Cd4MnS5 (space group I-4), Se substituting for S (next to 3 Cd and 1 Mn), 1 in 15 by HSE06 → calculated widest gap near the Fermi level 1.915 eV, calculated gap between filled and empty levels 1.915 eV, net spin moment of the cell 15 μB, largest spin moment on one atom 4.454 μB
Zn4SeTe3 (space group Pmm2) by LDA → calculated widest gap near the Fermi level 0.879 eV, calculated gap between filled and empty levels 0.879 eV
H2MnAsO5 (space group C2/c), neutral hydrogen vacancy (V_H), periodic cell with 36 atoms by r2SCAN (remark: not the ground state) → calculated widest gap near the Fermi level 1.259 eV, calculated gap between filled and empty levels 1.259 eV
Ga3AlN4 (space group R3m), neutral gallium vacancy (V_Ga) (site 2 of 3), periodic cell with 32 atoms by TASK (remark: doubtful) → calculated widest gap near the Fermi level 1.392 eV; vs observed: Al0.25Ga0.75N (alloy, amorphous): optical gap = 4.1 eV (film, from transmission cutoff near 300 nm, UV-visible transmission)
Mg2Cd3Se2Te3 (space group Cm), neutral magnesium vacancy (V_Mg) (next to 3 Se and 1 Te), periodic cell with 30 atoms by HLE17 → calculated widest gap near the Fermi level 2.022 eV, calculated gap between filled and empty levels 0.000 eV
Hg3Zn3Se2Te4 (space group Pmm2) by B3LYP → calculated widest gap near the Fermi level 0.823 eV, calculated gap between filled and empty levels 0.823 eV
SrI2 (space group R-3m) by DD-PBE0 → calculated widest gap near the Fermi level 5.922 eV, calculated gap between filled and empty levels 5.922 eV
GaAlB2N4 (space group P3m1) by PBE0 → calculated widest gap near the Fermi level 5.100 eV, calculated gap between filled and empty levels 5.100 eV
SeO2 (space group Pmc21), lead at the selenium position (Pb_Se) (site 2 of 2), Pb doping level: 12.5% by HSE06 → calculated widest gap near the Fermi level 2.102 eV, calculated gap between filled and empty levels 2.102 eV
Hf2RuPdBi2 (space group Fdd2), copper at the palladium position (Cu_Pd), site fraction 1/4 by r2SCAN → calculated widest gap near the Fermi level 0.326 eV, calculated gap between filled and empty levels 0.000 eV
N2H3I3 (space group P21/m), neutral H vacancy (site 1 of 2), 32-atom cell by rev-vdW-DF2 (remark: doubtful) → calculated widest gap near the Fermi level 0.591 eV
Na6Ca3Ge3Se2Br16 (space group P1), middle pair by r²SCAN0 → calculated widest gap near the Fermi level 3.310 eV, calculated gap between filled and empty levels 3.310 eV